Computed values

Calculations on the reaction Mo(C6H6)(C6H6·H)* + H2 → Mo(C6H6·H)(H2)* + C6H6 (with further changes of bonds, with the co-reactant's H-H bond parted) on amorphous SiO2 with 4.1 OH per nm², carrying the product of O-H* + Mo(C6H6)2 → O-Mo(C6H6)(C6H6·H)* (1.45 nm² cell, gas at 10 Pa) with transition-state theory on r²SCAN+rVV10 (remark: not checked against measurements; a lower path may exist; from a constrained structure, not a true saddle; one patch of a glass that a learned potential made; other bonds change too; the precursor's own reaction is doubtful; the slab has a lower form; with estimated vibrations) yield a common logarithm of the net per-site reaction rate in s⁻¹ at 150 °C, competition from other reactions ignored of -10.0, a common logarithm of the net per-site reaction rate in s⁻¹ at 250 °C, competition from other reactions ignored of -7.4, a common logarithm of the net per-site reaction rate in s⁻¹ at 350 °C, competition from other reactions ignored of -5.6 and a common logarithm of the net per-site reaction rate in s⁻¹ at 450 °C, competition from other reactions ignored of -4.4.